Relaxed structures from a DFT study of Mn on Ge's site at the 90° Shockley partial in Ge (Fd-3m)

They can include metastable forms and reference structures, such as a clean host or a free molecule. Learned potentials proposed many of the starting structures, and made any amorphous part.

The defect in the dipole's cell (Ge575Mn, charge -2, net moment 5 μB), relaxed in r2SCAN:
576
Lattice="19.6666 -19.7399 -0.006 21.9507 19.7399 -0.0039 0 0 16.0607" pbc="T T T"
Ge 24.105 -13.556 0.039
Ge 19.496 -12.734 0.039
Ge 26.372 -12.686 0.027
Ge 12.456 -10.282 0.036
Ge 19.464 -10.272 -0.006
Ge 14.793 -9.447 0.001
Ge 32.076 6.041 0.041
Ge 27.404 9.473 0.017
Ge 29.751 10.292 0.033
Ge 15.835 12.701 0.028
Ge 22.711 12.744 0.04
Ge 18.103 13.57 0.04
Ge 21.937 -16.853 0.102
Ge 17.289 -16.018 0.096
Ge 17.185 -13.556 0.051
Ge 7.798 -6.946 0.06
Ge 10.129 -6.038 0.052
Ge 10.118 -3.516 0.074
Ge 33.164 -3.007 0.106
Ge 5.272 -2.868 0.117
Ge 36.934 2.883 0.11
Ge 9.038 3.029 0.115
Ge 32.107 3.509 0.109
Ge 4.539 3.731 0.101
Ge 34.402 6.952 0.055
Ge 25.022 13.571 0.05
Ge 17.998 16.024 0.097
Ge 24.915 16.031 0.096
Ge 20.269 16.868 0.104
Ge 39.62 -0.41 0.197
Ge 2.582 0.425 0.204
Ge 4.936 -0.408 0.27
Ge 37.266 0.421 0.262
Ge 32.708 -0.627 0.535
Ge 9.484 0.651 0.549
Ge 30.323 -0.66 1.462
Ge 11.86 0.667 1.491
Ge 25.769 0.436 1.743
Ge 16.445 -0.415 1.763
Ge 23.407 -0.397 1.815
Ge 18.804 0.413 1.824
Ge 29.776 -10.223 1.931
Ge 32.087 -7.088 1.924
Ge 25.23 -6.985 1.935
Ge 20.666 -6.157 1.939
Ge 27.529 -6.177 1.91
Ge 20.78 -3.695 1.895
Ge 27.588 -3.738 1.864
Ge 13.727 -3.629 1.898
Ge 29.903 -3.039 1.859
Ge 16.13 -2.863 1.89
Ge 23.113 -2.85 1.88
Ge 19.085 2.867 1.894
Ge 26.089 2.887 1.859
Ge 12.304 3.048 1.862
Ge 28.517 3.622 1.876
Ge 21.413 3.707 1.903
Ge 14.618 3.752 1.875
Ge 28.539 6.116 1.944
Ge 14.681 6.191 1.915
Ge 21.548 6.17 1.941
Ge 16.982 6.996 1.938
Ge 23.885 6.989 1.939
Ge 10.121 7.103 1.933
Ge 12.434 10.237 1.935
Ge 22.956 -12.729 2.04
Ge 15.973 -10.268 2.013
Ge 22.918 -10.273 1.993
Ge 18.302 -9.451 1.997
Ge 11.285 -9.424 2.045
Ge 25.209 -9.43 1.978
Ge 18.337 -6.985 1.951
Ge 11.301 -6.914 2.047
Ge 34.358 -6.242 2.036
Ge 13.66 -6.114 1.96
Ge 7.85 6.258 2.046
Ge 30.901 6.914 2.037
Ge 17.002 9.442 1.98
Ge 30.916 9.425 2.041
Ge 23.91 9.458 1.997
Ge 19.294 10.284 1.993
Ge 26.233 10.299 2.019
Ge 19.252 12.741 2.041
Ge 18.482 -16.845 2.112
Ge 20.772 -16.016 2.101
Ge 13.674 -13.583 2.07
Ge 20.663 -13.559 2.053
Ge 15.997 -12.742 2.054
Ge 6.584 -6.143 2.072
Ge 34.294 -3.81 2.098
Ge 6.503 -3.669 2.111
Ge 36.518 -2.883 2.111
Ge 8.822 -2.767 2.121
Ge 33.421 2.787 2.126
Ge 5.687 2.897 2.119
Ge 35.727 3.682 2.12
Ge 7.908 3.827 2.11
Ge 26.205 12.766 2.06
Ge 21.546 13.571 2.053
Ge 21.434 16.029 2.103
Ge 23.725 16.861 2.112
Ge 1.467 -0.415 2.206
Ge 40.737 0.431 2.197
Ge 36.155 -0.431 2.294
Ge 6.046 0.445 2.301
Ge 8.426 -0.324 2.486
Ge 33.777 0.339 2.474
Ge 12.925 -0.312 3.574
Ge 29.285 0.328 3.554
Ge 26.882 -0.405 3.73
Ge 15.323 0.424 3.745
Ge 19.931 -0.415 3.836
Ge 22.285 0.431 3.831
Ge 28.63 -9.441 3.941
Ge 28.631 -7.022 3.921
Ge 30.949 -6.328 3.924
Ge 24.119 -6.14 3.938
Ge 30.95 -3.928 3.887
Ge 17.283 -3.697 3.903
Ge 24.224 -3.68 3.892
Ge 19.644 -2.87 3.899
Ge 26.543 -2.853 3.865
Ge 12.555 -2.762 3.897
Ge 29.642 2.782 3.894
Ge 15.662 2.87 3.878
Ge 22.571 2.887 3.895
Ge 17.978 3.696 3.902
Ge 24.939 3.704 3.884
Ge 11.253 3.932 3.894
Ge 18.094 6.156 3.942
Ge 25.034 6.172 3.95
Ge 11.262 6.334 3.929
Ge 13.579 7.033 3.926
Ge 13.581 9.451 3.944
Ge 26.372 -12.687 4.042
Ge 19.466 -10.271 4.009
Ge 26.34 -10.253 3.99
Ge 14.792 -9.448 4.016
Ge 21.776 -9.442 3.995
Ge 14.824 -6.964 3.972
Ge 21.809 -6.981 3.952
Ge 17.178 -6.163 3.954
Ge 20.406 6.994 3.952
Ge 27.392 6.968 3.963
Ge 20.435 9.456 3.997
Ge 27.41 9.455 4.015
Ge 15.871 10.265 3.992
Ge 22.747 10.281 4.009
Ge 29.751 10.287 4.049
Ge 15.836 12.699 4.043
Ge 21.94 -16.852 4.116
Ge 17.302 -16.016 4.117
Ge 17.188 -13.555 4.067
Ge 24.106 -13.556 4.054
Ge 19.499 -12.733 4.055
Ge 12.453 -10.284 4.052
Ge 7.795 -6.948 4.074
Ge 10.127 -6.043 4.067
Ge 10.116 -3.519 4.089
Ge 33.166 -3.017 4.12
Ge 5.271 -2.867 4.133
Ge 36.952 2.882 4.134
Ge 9.035 3.029 4.13
Ge 32.093 3.522 4.081
Ge 4.541 3.731 4.116
Ge 32.073 6.047 4.061
Ge 34.406 6.951 4.069
Ge 22.71 12.745 4.055
Ge 18.103 13.57 4.055
Ge 25.019 13.577 4.071
Ge 18 16.023 4.113
Ge 24.913 16.036 4.115
Ge 20.27 16.867 4.12
Ge 39.623 -0.411 4.212
Ge 2.583 0.426 4.219
Ge 4.937 -0.407 4.286
Ge 37.27 0.419 4.278
Ge 32.719 -0.638 4.551
Ge 9.482 0.651 4.563
Ge 30.34 -0.653 5.49
Ge 11.857 0.666 5.506
Ge 16.447 -0.414 5.776
Ge 23.405 -0.398 5.835
Ge 18.808 0.415 5.837
Ge 25.768 0.428 5.77
Ge 29.777 -10.225 5.946
Ge 32.092 -7.101 5.938
Ge 27.532 -6.179 5.925
Ge 20.779 -3.696 5.911
Ge 27.589 -3.739 5.883
Ge 13.727 -3.63 5.913
Ge 29.905 -3.037 5.867
Ge 16.131 -2.863 5.905
Ge 23.112 -2.851 5.897
Ge 19.101 2.868 5.9
Ge 26.076 2.879 5.9
Ge 12.299 3.048 5.877
Ge 28.485 3.633 5.909
Ge 21.438 3.707 5.91
Ge 14.609 3.754 5.89
Ge 14.679 6.194 5.931
Ge 10.121 7.101 5.949
Ge 15.97 -10.271 6.028
Ge 22.92 -10.272 6.008
Ge 18.3 -9.452 6.011
Ge 25.21 -9.429 5.993
Ge 18.336 -6.986 5.966
Ge 25.232 -6.984 5.95
Ge 20.666 -6.158 5.954
Ge 13.659 -6.115 5.975
Ge 28.54 6.121 5.977
Ge 21.548 6.171 5.955
Ge 16.98 6.998 5.954
Ge 23.881 6.992 5.967
Ge 17 9.444 5.996
Ge 23.908 9.459 6.012
Ge 12.437 10.228 5.951
Ge 19.291 10.286 6.009
Ge 26.239 10.278 6.029
Ge 18.495 -16.844 6.128
Ge 20.782 -16.015 6.117
Ge 13.669 -13.586 6.087
Ge 20.666 -13.558 6.068
Ge 15.994 -12.745 6.069
Ge 22.958 -12.727 6.056
Ge 11.284 -9.426 6.062
Ge 11.3 -6.915 6.063
Ge 34.36 -6.247 6.051
Ge 6.584 -6.146 6.088
Ge 34.297 -3.816 6.114
Ge 6.502 -3.671 6.126
Ge 36.519 -2.883 6.125
Ge 8.821 -2.768 6.136
Ge 33.38 2.781 6.133
Ge 5.687 2.898 6.136
Ge 35.704 3.677 6.12
Ge 7.908 3.826 6.127
Ge 7.85 6.257 6.061
Ge 30.903 6.913 6.062
Ge 30.915 9.425 6.06
Ge 19.251 12.742 6.057
Ge 26.208 12.753 6.068
Ge 21.544 13.572 6.069
Ge 21.435 16.029 6.119
Ge 23.723 16.867 6.128
Ge 1.467 -0.411 6.221
Ge 40.738 0.432 6.213
Ge 36.156 -0.43 6.309
Ge 6.047 0.446 6.317
Ge 8.426 -0.325 6.501
Ge 33.774 0.334 6.491
Ge 12.925 -0.313 7.587
Ge 29.29 0.321 7.582
Ge 26.885 -0.407 7.758
Ge 15.323 0.424 7.757
Ge 28.632 -7.024 7.937
Ge 30.952 -6.333 7.931
Ge 30.955 -3.935 7.893
Ge 17.283 -3.697 7.918
Ge 24.223 -3.681 7.909
Ge 19.643 -2.871 7.915
Ge 26.541 -2.854 7.883
Ge 12.555 -2.762 7.912
Ge 19.93 -0.416 7.851
Ge 22.284 0.43 7.852
Ge 29.64 2.777 7.906
Ge 15.662 2.87 7.884
Ge 22.569 2.886 7.916
Ge 17.979 3.696 7.906
Ge 24.936 3.701 7.928
Ge 11.254 3.933 7.911
Ge 11.262 6.335 7.945
Ge 13.578 7.034 7.944
Ge 19.465 -10.271 8.024
Ge 26.341 -10.253 8.006
Ge 14.791 -9.449 8.031
Ge 21.775 -9.442 8.01
Ge 28.631 -9.442 7.957
Ge 14.823 -6.964 7.987
Ge 21.808 -6.982 7.967
Ge 17.177 -6.164 7.969
Ge 24.118 -6.141 7.953
Ge 18.094 6.156 7.955
Ge 25.034 6.17 7.973
Ge 20.407 6.994 7.968
Ge 27.392 6.962 8.004
Ge 13.581 9.452 7.964
Ge 20.435 9.455 8.011
Ge 27.41 9.451 8.035
Ge 15.87 10.266 8.01
Ge 22.748 10.281 8.026
Ge 21.94 -16.852 8.135
Ge 17.3 -16.017 8.121
Ge 17.186 -13.556 8.083
Ge 24.106 -13.556 8.07
Ge 19.497 -12.734 8.069
Ge 26.372 -12.687 8.058
Ge 12.452 -10.285 8.07
Ge 7.795 -6.95 8.09
Ge 10.127 -6.043 8.083
Ge 10.116 -3.52 8.103
Ge 33.17 -3.022 8.135
Ge 5.271 -2.867 8.148
Ge 36.949 2.882 8.135
Ge 9.036 3.029 8.147
Ge 32.089 3.522 8.105
Ge 4.542 3.731 8.134
Ge 32.07 6.046 8.088
Ge 34.404 6.949 8.087
Ge 29.751 10.285 8.07
Ge 15.836 12.7 8.061
Ge 22.71 12.744 8.07
Ge 18.103 13.57 8.072
Ge 25.019 13.576 8.078
Ge 17.999 16.023 8.129
Ge 24.913 16.035 8.124
Ge 20.27 16.867 8.135
Ge 39.623 -0.411 8.226
Ge 2.582 0.426 8.236
Ge 4.937 -0.407 8.301
Ge 37.269 0.419 8.293
Ge 32.72 -0.645 8.568
Ge 9.483 0.651 8.579
Ge 30.35 -0.682 9.506
Ge 11.86 0.667 9.521
Ge 16.443 -0.415 9.789
Ge 25.768 0.431 9.795
Ge 27.529 -6.181 9.94
Ge 20.779 -3.696 9.926
Ge 27.585 -3.744 9.9
Ge 13.727 -3.63 9.928
Ge 29.902 -3.055 9.869
Ge 16.129 -2.864 9.919
Ge 23.111 -2.851 9.914
Ge 23.406 -0.399 9.854
Ge 18.802 0.413 9.851
Ge 19.085 2.866 9.907
Ge 26.084 2.881 9.938
Ge 12.305 3.048 9.892
Ge 28.512 3.607 9.945
Ge 21.412 3.707 9.918
Ge 14.618 3.753 9.904
Ge 14.681 6.192 9.946
Ge 15.971 -10.27 10.043
Ge 22.918 -10.274 10.023
Ge 29.776 -10.223 9.963
Ge 18.3 -9.452 10.026
Ge 25.208 -9.431 10.008
Ge 32.087 -7.089 9.958
Ge 18.336 -6.986 9.982
Ge 25.23 -6.987 9.966
Ge 20.665 -6.158 9.969
Ge 13.659 -6.115 9.99
Ge 28.537 6.103 10.016
Ge 21.549 6.169 9.97
Ge 16.982 6.997 9.969
Ge 23.887 6.988 9.995
Ge 10.121 7.103 9.965
Ge 17.002 9.442 10.012
Ge 23.911 9.457 10.027
Ge 12.434 10.237 9.969
Ge 19.294 10.284 10.025
Ge 26.235 10.294 10.04
Ge 18.481 -16.845 10.143
Ge 20.772 -16.016 10.133
Ge 13.668 -13.586 10.106
Ge 20.663 -13.56 10.083
Ge 15.993 -12.744 10.084
Ge 22.956 -12.729 10.071
Ge 11.283 -9.427 10.08
Ge 11.3 -6.916 10.078
Ge 34.358 -6.244 10.069
Ge 6.584 -6.144 10.103
Ge 34.296 -3.813 10.134
Ge 6.503 -3.67 10.14
Ge 36.518 -2.882 10.141
Ge 33.408 2.789 10.146
Ge 35.719 3.679 10.124
Ge 7.909 3.827 10.143
Ge 7.85 6.258 10.077
Ge 30.897 6.908 10.088
Ge 30.914 9.421 10.08
Ge 19.252 12.741 10.073
Ge 26.206 12.763 10.077
Ge 21.545 13.571 10.084
Ge 21.434 16.029 10.134
Ge 23.725 16.861 10.142
Ge 8.822 -2.767 10.151
Ge 1.467 -0.415 10.236
Ge 40.736 0.43 10.228
Ge 5.688 2.897 10.152
Ge 36.153 -0.43 10.324
Ge 6.047 0.445 10.332
Ge 8.427 -0.324 10.516
Ge 33.775 0.34 10.504
Ge 12.928 -0.311 11.603
Ge 29.301 0.34 11.56
Ge 26.891 -0.401 11.781
Ge 15.326 0.425 11.774
Ge 30.945 -3.914 11.916
Ge 17.281 -3.698 11.933
Ge 24.223 -3.683 11.926
Ge 19.639 -2.873 11.929
Ge 12.557 -2.76 11.927
Ge 26.54 -2.846 11.898
Ge 19.924 -0.419 11.863
Ge 22.274 0.427 11.866
Ge 15.668 2.871 11.903
Ge 22.545 2.885 11.911
Ge 17.986 3.695 11.927
Ge 11.256 3.933 11.925
Ge 19.463 -10.273 12.039
Ge 26.34 -10.252 12.021
Ge 14.79 -9.45 12.046
Ge 21.774 -9.444 12.025
Ge 28.63 -9.439 11.973
Ge 14.823 -6.964 12.002
Ge 21.807 -6.983 11.982
Ge 28.631 -7.02 11.954
Ge 30.946 -6.316 11.953
Ge 17.176 -6.165 11.983
Ge 24.117 -6.141 11.968
Ge 29.645 2.757 11.961
Ge 24.898 3.68 11.956
Ge 18.096 6.155 11.971
Ge 25.052 6.155 11.99
Ge 11.263 6.334 11.96
Ge 13.579 7.035 11.959
Ge 20.408 6.991 11.984
Ge 27.407 6.982 12.044
Ge 13.581 9.453 11.978
Ge 20.438 9.453 12.027
Ge 27.406 9.461 12.034
Ge 15.871 10.266 12.025
Ge 22.751 10.281 12.041
Ge 21.937 -16.853 12.148
Ge 17.289 -16.018 12.142
Ge 17.184 -13.556 12.098
Ge 24.105 -13.556 12.085
Ge 19.495 -12.735 12.084
Ge 26.372 -12.686 12.073
Ge 12.453 -10.286 12.086
Ge 7.798 -6.949 12.104
Ge 10.129 -6.039 12.098
Ge 10.117 -3.517 12.118
Ge 33.163 -3.007 12.149
Ge 32.074 3.502 12.088
Ge 4.539 3.731 12.148
Ge 32.063 6.035 12.114
Ge 34.393 6.946 12.102
Ge 29.75 10.288 12.087
Ge 15.836 12.7 12.077
Ge 22.711 12.744 12.085
Ge 18.103 13.57 12.087
Ge 25.022 13.571 12.096
Ge 17.998 16.024 12.145
Ge 24.914 16.031 12.141
Ge 5.272 -2.868 12.163
Ge 39.62 -0.41 12.242
Ge 36.933 2.882 12.158
Ge 9.038 3.029 12.162
Ge 20.269 16.867 12.15
Ge 4.936 -0.408 12.316
Ge 2.582 0.425 12.25
Ge 37.265 0.421 12.309
Ge 32.707 -0.629 12.584
Ge 9.484 0.651 12.594
Ge 30.325 -0.63 13.525
Ge 11.86 0.667 13.536
Ge 16.449 -0.412 13.806
Ge 25.706 0.429 13.794
Ge 20.764 -3.711 13.941
Ge 27.589 -3.733 13.914
Ge 13.733 -3.623 13.943
Ge 29.901 -3.016 13.897
Ge 16.134 -2.859 13.935
Ge 23.09 -2.872 13.928
Ge 23.381 -0.434 13.865
Ge 18.808 0.415 13.868
Ge 26.066 2.84 13.925
Ge 19.1 2.868 13.931
Ge 12.305 3.048 13.907
Mn 28.431 3.623 13.93
Ge 21.432 3.703 13.941
Ge 14.618 3.753 13.92
Ge 22.919 -10.272 14.038
Ge 29.776 -10.223 13.978
Ge 18.296 -9.456 14.042
Ge 25.209 -9.428 14.024
Ge 32.087 -7.088 13.971
Ge 18.33 -6.993 13.997
Ge 25.231 -6.982 13.981
Ge 20.657 -6.168 13.984
Ge 27.531 -6.173 13.956
Ge 13.666 -6.105 14.005
Ge 28.56 6.097 14.032
Ge 14.681 6.193 13.961
Ge 21.553 6.167 13.985
Ge 16.982 6.996 13.984
Ge 23.887 6.988 13.996
Ge 10.121 7.103 13.979
Ge 17.002 9.442 14.027
Ge 23.914 9.456 14.042
Ge 12.434 10.237 13.982
Ge 19.294 10.284 14.04
Ge 20.772 -16.016 14.147
Ge 13.666 -13.587 14.117
Ge 20.663 -13.559 14.098
Ge 15.99 -12.747 14.099
Ge 22.956 -12.728 14.086
Ge 15.968 -10.274 14.058
Ge 11.294 -9.405 14.093
Ge 11.31 -6.901 14.093
Ge 34.357 -6.24 14.082
Ge 6.585 -6.146 14.117
Ge 34.291 -3.808 14.146
Ge 7.85 6.258 14.092
Ge 30.881 6.944 14.098
Ge 30.938 9.44 14.092
Ge 26.243 10.281 14.058
Ge 19.252 12.741 14.088
Ge 26.209 12.753 14.097
Ge 21.546 13.571 14.099
Ge 21.434 16.029 14.149
Ge 18.481 -16.845 14.157
Ge 6.504 -3.671 14.156
Ge 36.515 -2.881 14.156
Ge 8.823 -2.768 14.166
Ge 40.735 0.43 14.243
Ge 33.368 2.792 14.16
Ge 5.687 2.897 14.166
Ge 35.691 3.676 14.15
Ge 7.909 3.827 14.157
Ge 23.725 16.861 14.158
Ge 1.466 -0.415 14.252
Ge 36.15 -0.428 14.34
Ge 6.047 0.445 14.347
Ge 8.427 -0.325 14.531
Ge 33.771 0.348 14.518
Ge 12.928 -0.311 15.619
Ge 29.287 0.394 15.614
Ge 26.887 -0.389 15.76
Ge 15.326 0.425 15.789
Ge 30.945 -3.914 15.929
Ge 17.282 -3.697 15.95
Ge 24.226 -3.68 15.936
Ge 19.64 -2.872 15.946
Ge 12.557 -2.76 15.942
Ge 26.542 -2.837 15.91
Ge 19.926 -0.418 15.884
Ge 22.275 0.429 15.877
Ge 15.668 2.87 15.919
Ge 29.701 2.855 15.903
Ge 17.986 3.695 15.943
Ge 24.902 3.684 15.914
Ge 11.256 3.932 15.94
Ge 26.34 -10.252 16.036
Ge 21.774 -9.442 16.041
Ge 28.63 -9.439 15.987
Ge 14.825 -6.962 16.017
Ge 21.807 -6.982 15.997
Ge 28.631 -7.02 15.967
Ge 30.946 -6.316 15.966
Ge 17.177 -6.163 16
Ge 24.118 -6.139 15.984
Ge 22.548 2.886 15.961
Ge 18.096 6.154 15.987
Ge 25.05 6.158 15.994
Ge 11.263 6.334 15.975
Ge 13.579 7.035 15.973
Ge 20.408 6.991 15.996
Ge 27.401 7.002 15.997
Ge 13.581 9.454 15.991
Ge 20.438 9.453 16.042
Ge 15.871 10.266 16.039
Ge 22.75 10.281 16.054
